Simulation summary

Formula & Space group & Functional & Free-carrier plasma frequency [eV] & rms Fermi velocity ⟨v_F²⟩^(1/2) [×10⁵ m/s] & Resistivity–mean free path product (ρλ) [×10⁻¹⁶ Ω m²] & Minimum plasma energy ħω_p [eV] & Plasma frequency along the direction where it is highest [eV] & Best-axis ρλ [×10⁻¹⁶ Ω m²] \\
\hline
Ce$_{4}$C$_{2}$Br$_{5}$ & No. 71 & r2SCAN+rVV10 & 1.45 & 3.34 & 82.3 & 0.21 & 2.36 & 32.0 \\